First-principles data

The reaction O-[C3H9Si]* + Hf(NO3)4 → O-Hf(NO3)3* + [C3H9Si]NO3 at a full inhibitor layer of (dimethylamino)trimethylsilane (bound by SiMe3(NMe2) + H* → SiC3H9* + C2H7N; 2.8 per nm²) on amorphous SiO2 with 4.1 OH per nm² (1.45 nm² cell, gas at 10 Pa) was studied in transition-state theory on ωB97M-V//r²SCAN+rVV10 (remark: not checked against measurements; one patch of a glass that a learned potential made; the slab has a lower form; with estimated vibrations), where its log10 of the net rate per site in s⁻¹, ignoring competing reactions (150 °C) equals -15.1, its log10 of the net rate per site in s⁻¹, ignoring competing reactions (250 °C) equals -12.6 and its log10 of the net rate per site in s⁻¹, ignoring competing reactions (350 °C) equals -11.0.
Within transition-state theory on rev-vdW-DF2//r²SCAN+rVV10, the reaction O-H* + MoCl5 → O-MoCl4* + HCl at a full inhibitor layer of 1-octanethiol (bound by OctSH + OH* → C8H17S* + H2O; 4.5 per nm²), less one molecule per cell, on a-Al2O3 slab with 7.2 surface OH per nm² (1.11 nm² supercell, gas pressure 10 Pa) (remark: not checked against measurements; no saddle was found; one patch of a glass that a learned potential made; the products lie above the transition state; the slab has a lower form; with estimated vibrations) is found to have a log10 of the net rate per site in s⁻¹, ignoring competing reactions (250 °C) of -9.0, a log10 of the net rate per site in s⁻¹, ignoring competing reactions (400 °C) of -6.6 and a log10 of the net rate per site in s⁻¹, ignoring competing reactions (550 °C) of -5.1.